{"compound": "amorphous oxide with a metal composition of In:Ga:Zn = 2:1:2", "system": "O atom (bonded to 3 In and 1 Zn; 2.45 Å from the defect) at an O vacancy (charge 0; the missing O was bonded to 2 In and 2 Zn; nearest metals In at 2.0 Å, In at 2.2 Å, Zn at 2.6 Å, Zn at 3.1 Å and In at 3.7 Å)", "method": "r²SCAN", "remark": "such values missed their lab check; a learned potential made the glass; it may ionize in a larger cell", "quadrupole coupling C_Q of ¹⁷O [MHz]": 1.74, "field-gradient asymmetry η": 0.79}
{"compound": "amorphous gallium-zinc oxide (1:5 Ga:Zn)", "system": "O atom (bonded to 2 Ga and 2 Zn; 3.12 Å from the defect) at an O vacancy (charge 0; the missing O was bonded to 4 Zn; nearest metals Zn at 1.6 Å, Zn at 1.7 Å, Zn at 1.7 Å, Zn at 1.9 Å and Zn at 3.7 Å)", "method": "r²SCAN", "remark": "not checked against measurements; a learned potential made the glass; with the core hole its sign may differ", "initial-state O 1s binding-energy shift (relative to its element's mean in the defect-free film) [eV]": 0.67, "initial-state O 1s binding-energy shift (relative to the same atom without the defect) [eV]": -0.05}